Simulation summary

PBEsol gives Co<sub>4</sub>Zn<sub>4</sub>Pt (Cm) an average distance from Zn to its 12 nearest neighbors of 2.584 Å and an average distance from Co to its 12 nearest neighbors of 2.566 Å.
r2SCAN predicts that Ag<sub>4</sub>Zn<sub>4</sub>Pt (Cm) has an average distance from Zn to its 12 nearest neighbors of 2.844 Å and an average distance from Ag to its 12 nearest neighbors of 2.845 Å.